An In atom (neighbours O at 2.05, 2.11, 2.15, 2.15 and 2.26 Å; nearest metal Zn at 3.02 Å; 3.24 Å from the defect) at interstitial H (charge 0; as H on metal; nearest metals Zn at 1.7 Å, Zn at 1.8 Å, In at 2.4 Å, Zn at 2.5 Å and In at 3.2 Å) in amorphous InGaZnO₄ (a-InGaZnO₄) was studied in HSE06 on r2SCAN geometries (remark: a learned potential made the glass; this form is never the stable one in HSE06), where its net s spin on the atom (in its PAW sphere) equals -0.002 electrons, its net p spin on the atom (in its PAW sphere) equals -0.002 electrons and its net d spin on the atom (in its PAW sphere) equals 0.000 electrons.
A Zn atom (neighbours O at 1.97, 1.99, 2.00 and 2.01 Å; nearest metal Zn at 2.64 Å; 4.08 Å from the defect) at an O vacancy (charge +1; the missing O was bonded to 1 In and 3 Zn; nearest metals In at 1.6 Å, Zn at 2.0 Å, Zn at 2.2 Å, Zn at 2.6 Å and Zn at 3.0 Å) in amorphous 5:1:6 indium-gallium-zinc oxide was studied in LAK on r2SCAN geometries (remark: a learned potential made the glass; this form is never the stable one in HSE06), where its net s spin on the atom (in its PAW sphere) equals 0.002 electrons, its net p spin on the atom (in its PAW sphere) equals 0.002 electrons and its net d spin on the atom (in its PAW sphere) equals 0.002 electrons.
Within HSE06 on r2SCAN geometries, an H atom (neighbours Zn at 1.68 Å (which has 4 O); nearest O at 2.27 and 2.62 Å) at interstitial H (charge 0; as H on metal; nearest metals Zn at 1.7 Å, Ga at 2.5 Å, In at 2.8 Å, Ga at 2.9 Å and In at 2.9 Å) in amorphous 3:2:1 indium-gallium-zinc oxide (remark: a learned potential made the glass; this form is never the stable one in HSE06) is found to have a net s spin on the atom (in its PAW sphere) of 0.236 electrons.
Within HSE06 on r2SCAN geometries, a Ga atom (neighbours O at 1.85, 1.88, 1.92, 1.92 and 2.09 Å; nearest metal Ga at 2.88 Å; 4.54 Å from the defect) at an O vacancy (charge +1; the missing O was bonded to 2 Ga; nearest metals Ga at 1.7 Å, Ga at 1.9 Å, Ga at 3.0 Å, Ga at 3.5 Å and Ga at 3.6 Å) in amorphous Ga2O3 (remark: a learned potential made the glass; this form is never the stable one in HSE06) is found to have a net s spin on the atom (in its PAW sphere) of 0.001 electrons, a net p spin on the atom (in its PAW sphere) of 0.000 electrons and a net d spin on the atom (in its PAW sphere) of 0.001 electrons.
A Ga atom (neighbours O at 1.82, 1.83, 1.88 and 1.91 Å; nearest metal Zn at 2.75 Å; 4.31 Å from the defect) at an O vacancy holding one H (charge 0; as H on metal; the missing O was bonded to 2 Ga and 1 Zn; nearest metals Ga at 1.9 Å, Ga at 2.0 Å, Ga at 2.5 Å, Zn at 2.5 Å and Zn at 3.1 Å) in Ga-Zn-O in the amorphous phase (Ga:Zn at. ratio 1:5) was studied in r2SCAN (remark: a learned potential made the glass; this form is never the stable one in HSE06), where its net s spin on the atom (in its PAW sphere) equals -0.002 electrons, its net p spin on the atom (in its PAW sphere) equals -0.003 electrons and its net d spin on the atom (in its PAW sphere) equals 0.000 electrons.
An In atom (neighbours O at 2.04, 2.12, 2.16, 2.19 and 2.20 Å; nearest metal Zn at 3.03 Å; 3.57 Å from the defect) at an O vacancy holding two H (charge +1; as two H on metals; the missing O was bonded to 2 In and 2 Zn; nearest metals Zn at 1.9 Å, In at 2.1 Å, In at 2.3 Å, Zn at 3.0 Å and Zn at 3.4 Å) in In-Zn-O in the amorphous phase (In:Zn at. ratio 1:2) was studied in r2SCAN (remark: a learned potential made the glass; this form is never the stable one in HSE06), where its net s spin on the atom (in its PAW sphere) equals -0.001 electrons, its net p spin on the atom (in its PAW sphere) equals -0.001 electrons and its net d spin on the atom (in its PAW sphere) equals 0.001 electrons.
Within HSE06 on r2SCAN geometries, a Zn atom (neighbours O at 1.91, 1.97, 1.97 and 2.07 Å; nearest metal Zn at 2.78 Å; 2.85 Å from the defect) at interstitial H (charge 0; as H on metal; nearest metals Zn at 1.7 Å, In at 2.0 Å, Zn at 2.8 Å, Zn at 2.9 Å and Zn at 3.0 Å) in amorphous 2:1:3 indium-gallium-zinc oxide (remark: a learned potential made the glass; the structure isn't a minimum in HSE06; this form is never the stable one in HSE06) is found to have a net s spin on the atom (in its PAW sphere) of -0.001 electrons, a net p spin on the atom (in its PAW sphere) of -0.002 electrons and a net d spin on the atom (in its PAW sphere) of 0.001 electrons.
Within r2SCAN, an O atom (neighbours Zn at 1.88 Å (which has 3 O), Zn at 1.96 Å (4 O), Zn at 2.03 Å (4 O), Zn at 2.08 Å (4 O); 2.53 Å from the defect) with the most spin in its sphere at interstitial H (charge 0; as H on metal; nearest metals Zn at 1.7 Å, Zn at 1.7 Å, Zn at 2.8 Å, Zn at 3.0 Å and Zn at 3.1 Å) in amorphous 1:3:6 indium-gallium-zinc oxide (remark: a learned potential made the glass; the structure isn't a minimum in HSE06; this form is never the stable one in HSE06) is found to have a net s spin on the atom (in its PAW sphere) of 0.004 electrons and a net p spin on the atom (in its PAW sphere) of 0.229 electrons.
A Ga atom (neighbours O at 1.76, 1.88 and 1.89 Å; nearest metal Ga at 2.88 Å; 1.39 Å from the defect) with the most spin in its sphere at an O vacancy (charge +1; the missing O was bonded to 2 Ga and 1 Zn; nearest metals Ga at 1.4 Å, Ga at 1.8 Å, Zn at 2.6 Å, Ga at 3.5 Å and Zn at 3.6 Å) in Ga-Zn-O in the amorphous phase (Ga:Zn at. ratio 2:1) was studied in r2SCAN (remark: a learned potential made the glass; this form is never the stable one in HSE06), where its net s spin on the atom (in its PAW sphere) equals 0.051 electrons, its net p spin on the atom (in its PAW sphere) equals 0.079 electrons and its net d spin on the atom (in its PAW sphere) equals 0.014 electrons.
Within r2SCAN, an In atom (neighbours O at 2.09, 2.13, 2.14, 2.20, 2.26 and 2.47 Å; nearest metal In at 3.01 Å; 3.71 Å from the defect) at interstitial H (charge 0; as H on metal; nearest metals In at 2.0 Å, In at 2.1 Å, Zn at 3.1 Å, In at 3.2 Å and In at 3.5 Å) in In-Zn-O in the amorphous phase (In:Zn at. ratio 5:1) (remark: a learned potential made the glass; the structure isn't a minimum in HSE06; this form is never the stable one in HSE06) is found to have a net s spin on the atom (in its PAW sphere) of -0.003 electrons, a net p spin on the atom (in its PAW sphere) of -0.001 electrons and a net d spin on the atom (in its PAW sphere) of 0.002 electrons.
A Zn atom (neighbours O at 1.94, 1.94 and 1.95 Å; H at 1.72 Å; nearest metal Zn at 3.00 Å; 1.72 Å from the defect) at interstitial H (charge 0; as H on metal; nearest metals Zn at 1.7 Å, Zn at 1.8 Å, Ga at 3.1 Å, Ga at 3.2 Å and Zn at 3.7 Å) in amorphous 1:1:4 indium-gallium-zinc oxide was studied in HSE06 on r2SCAN geometries (remark: a learned potential made the glass; the structure isn't a minimum in HSE06; this form is never the stable one in HSE06), where its net s spin on the atom (in its PAW sphere) equals 0.004 electrons, its net p spin on the atom (in its PAW sphere) equals 0.031 electrons and its net d spin on the atom (in its PAW sphere) equals 0.040 electrons.
Within HSE06 on r2SCAN geometries, an O atom (neighbours Zn at 1.90 Å (which has 3 O), Zn at 2.04 Å (4 O), Zn at 2.07 Å (4 O), In at 2.25 Å (5 O); 2.16 Å from the defect) at an O vacancy (charge +1; the missing O was bonded to 4 Zn; nearest metals Zn at 1.9 Å, Zn at 1.9 Å, Zn at 2.0 Å, Zn at 2.1 Å and Zn at 3.5 Å) in amorphous In-Zn oxide (In:Zn = 1:5) (remark: a learned potential made the glass; it may ionize in a larger cell; this form is never the stable one in HSE06) is found to have a net s spin on the atom (in its PAW sphere) of 0.006 electrons and a net p spin on the atom (in its PAW sphere) of 0.035 electrons.
Within HSE06 on r2SCAN geometries, an O atom (neighbours Zn at 1.95 Å (which has 4 O), Zn at 1.96 Å (3 O), Zn at 1.97 Å (4 O), Zn at 2.00 Å (4 O); 3.31 Å from the defect) at an O vacancy (charge +1; the missing O was bonded to 4 Zn; nearest metals Zn at 1.7 Å, Zn at 2.1 Å, Zn at 2.1 Å, Zn at 2.6 Å and Zn at 3.2 Å) in amorphous Ga-Zn oxide (Ga:Zn = 1:2) (remark: a learned potential made the glass; this form is never the stable one in HSE06) is found to have a net s spin on the atom (in its PAW sphere) of 0.005 electrons and a net p spin on the atom (in its PAW sphere) of 0.033 electrons.
A Zn atom (neighbours O at 1.92, 1.97, 2.00 and 2.12 Å; H at 1.76 Å; nearest metal Zn at 2.88 Å; 1.76 Å from the defect) at interstitial H (charge 0; as H on metal; nearest metals Zn at 1.8 Å, Zn at 1.8 Å, In at 3.6 Å, In at 3.6 Å and Zn at 3.6 Å) in amorphous In-Zn oxide (In:Zn = 1:1) was studied in HSE06 on r2SCAN geometries (remark: a learned potential made the glass; this form is never the stable one in HSE06), where its net s spin on the atom (in its PAW sphere) equals -0.014 electrons, its net p spin on the atom (in its PAW sphere) equals 0.003 electrons and its net d spin on the atom (in its PAW sphere) equals 0.075 electrons.
Within HSE06 on r2SCAN geometries, a Zn atom (neighbours O at 1.95, 1.98 and 2.01 Å; H at 1.78 and 1.86 Å; nearest metal Zn at 2.94 Å; 1.78 Å from the defect) at an O vacancy holding two H (charge +1; as two H on metals; the missing O was bonded to 1 In and 3 Zn; nearest metals Zn at 1.9 Å, Zn at 2.1 Å, Zn at 2.2 Å, In at 2.4 Å and Zn at 3.0 Å) in In-Zn-O in the amorphous phase (In:Zn at. ratio 1:3) (remark: a learned potential made the glass; the structure isn't a minimum in HSE06; this form is never the stable one in HSE06) is found to have a net s spin on the atom (in its PAW sphere) of -0.010 electrons, a net p spin on the atom (in its PAW sphere) of -0.008 electrons and a net d spin on the atom (in its PAW sphere) of 0.061 electrons.
An H atom (neighbours Zn at 1.77 Å (which has 3 O), Zn at 1.87 Å (4 O); nearest O at 2.51 and 2.60 Å) with the most spin in its sphere at interstitial H (charge 0; as H on metal; nearest metals Zn at 1.8 Å, Zn at 1.9 Å, Zn at 3.0 Å, Ga at 3.2 Å and Zn at 3.3 Å) in amorphous Ga-Zn oxide (Ga:Zn = 1:1) was studied in HSE06 on r2SCAN geometries (remark: a learned potential made the glass; the structure isn't a minimum in HSE06; this form is never the stable one in HSE06), where its net s spin on the atom (in its PAW sphere) equals 0.234 electrons.
An O atom (neighbours Ga at 1.82 Å (which has 3 O), Ga at 1.86 Å (5 O), In at 2.11 Å (6 O); 3.04 Å from the defect) at an O vacancy (charge +1; the missing O was bonded to 1 Ga and 2 Zn; nearest metals Ga at 1.8 Å, Zn at 2.0 Å, Zn at 2.3 Å, Ga at 3.2 Å and Ga at 3.5 Å) in amorphous 1:4:1 indium-gallium-zinc oxide was studied in HSE06 on r2SCAN geometries (remark: a learned potential made the glass; this form is never the stable one in HSE06), where its net s spin on the atom (in its PAW sphere) equals 0.005 electrons and its net p spin on the atom (in its PAW sphere) equals 0.029 electrons.
Within r2SCAN, a Ga atom (neighbours O at 1.88, 1.92, 1.92, 1.99 and 2.00 Å; nearest metal Ga at 2.72 Å; 3.74 Å from the defect) at an O vacancy (charge +1; the missing O was bonded to 2 Ga and 1 Zn; nearest metals Ga at 1.9 Å, Ga at 2.0 Å, Zn at 2.5 Å, Ga at 3.0 Å and Ga at 3.2 Å) in Ga-Zn-O in the amorphous phase (Ga:Zn at. ratio 5:1) (remark: a learned potential made the glass; this form is never the stable one in HSE06) is found to have a net s spin on the atom (in its PAW sphere) of 0.002 electrons, a net p spin on the atom (in its PAW sphere) of 0.001 electrons and a net d spin on the atom (in its PAW sphere) of 0.000 electrons.
Within HSE06 on r2SCAN geometries, an O atom (neighbours Ga at 1.83 Å (which has 4 O), Ga at 1.90 Å (5 O), Ga at 1.98 Å (6 O); 2.98 Å from the defect) at an O vacancy holding two H (charge +1; as H2; the missing O was bonded to 3 Ga; nearest metals Ga at 2.2 Å, Ga at 2.2 Å, Ga at 2.5 Å, In at 3.5 Å and Ga at 3.7 Å) in amorphous In-Ga oxide (In:Ga = 1:5) (remark: a learned potential made the glass; it may ionize in a larger cell; this form is never the stable one in HSE06) is found to have a net s spin on the atom (in its PAW sphere) of 0.006 electrons and a net p spin on the atom (in its PAW sphere) of 0.028 electrons.
Within LAK on r2SCAN geometries, an In atom (neighbours O at 2.12, 2.14, 2.15 and 2.23 Å; nearest metal Zn at 3.12 Å; 2.04 Å from the defect) with the most spin in its sphere at an O vacancy (charge +1; the missing O was bonded to 2 In and 1 Zn; nearest metals Zn at 2.0 Å, In at 2.0 Å, In at 2.0 Å, In at 3.6 Å and Zn at 3.6 Å) in In-Zn-O in the amorphous phase (In:Zn at. ratio 2:1) (remark: a learned potential made the glass; the structure isn't a minimum in HSE06; it may ionize in a larger cell; this form is never the stable one in HSE06) is found to have a net s spin on the atom (in its PAW sphere) of 0.143 electrons, a net p spin on the atom (in its PAW sphere) of 0.097 electrons and a net d spin on the atom (in its PAW sphere) of -0.003 electrons.
An O atom (neighbours Ga at 1.84 Å (which has 4 O), Ga at 1.89 Å (3 O), Zn at 2.02 Å (4 O); 2.66 Å from the defect) at an O vacancy (charge +1; the missing O was bonded to 1 In and 2 Ga; nearest metals Ga at 1.6 Å, Ga at 2.8 Å, In at 2.8 Å, In at 2.9 Å and Zn at 3.2 Å) in amorphous 1:2:1 indium-gallium-zinc oxide was studied in HSE06 on r2SCAN geometries (remark: a learned potential made the glass; this form is never the stable one in HSE06), where its net s spin on the atom (in its PAW sphere) equals 0.008 electrons and its net p spin on the atom (in its PAW sphere) equals 0.058 electrons.
A Ga atom (neighbours O at 1.82, 1.83 and 1.84 Å; nearest metal Zn at 2.82 Å; 1.81 Å from the defect) with the most spin in its sphere at an O vacancy holding one H (charge 0; as H on metal; the missing O was bonded to 1 Ga and 3 Zn; nearest metals Zn at 1.8 Å, Ga at 1.8 Å, Zn at 2.9 Å, Zn at 3.4 Å and Zn at 3.4 Å) in amorphous In-Ga-Zn oxide (In:Ga:Zn = 1:1:2) was studied in HSE06 on r2SCAN geometries (remark: a learned potential made the glass; this form is never the stable one in HSE06), where its net s spin on the atom (in its PAW sphere) equals 0.054 electrons, its net p spin on the atom (in its PAW sphere) equals 0.087 electrons and its net d spin on the atom (in its PAW sphere) equals 0.016 electrons.
Within LAK on r2SCAN geometries, an In atom (neighbours O at 2.06, 2.09, 2.14, 2.21 and 2.35 Å; nearest metal Ga at 2.92 Å; 2.71 Å from the defect) at an O vacancy (charge +1; the missing O was bonded to 3 In and 1 Zn; nearest metals In at 2.1 Å, In at 2.3 Å, Zn at 2.6 Å, In at 2.7 Å and Zn at 2.9 Å) in amorphous In-Ga-Zn oxide (In:Ga:Zn = 3:1:1) (remark: a learned potential made the glass; it may ionize in a larger cell; this form is never the stable one in HSE06) is found to have a net s spin on the atom (in its PAW sphere) of 0.007 electrons, a net p spin on the atom (in its PAW sphere) of 0.000 electrons and a net d spin on the atom (in its PAW sphere) of 0.001 electrons.
Within LAK on r2SCAN geometries, an O atom (neighbours Ga at 1.78 Å (which has 3 O), Zn at 2.00 Å (4 O), In at 2.11 Å (5 O); 2.96 Å from the defect) at an O vacancy (charge +1; the missing O was bonded to 1 In, 1 Ga and 2 Zn; nearest metals Ga at 1.9 Å, Zn at 2.0 Å, Zn at 2.4 Å, In at 2.6 Å and In at 3.4 Å) in amorphous 3:1:2 indium-gallium-zinc oxide (remark: a learned potential made the glass; this form is never the stable one in HSE06) is found to have a net s spin on the atom (in its PAW sphere) of 0.006 electrons and a net p spin on the atom (in its PAW sphere) of 0.081 electrons.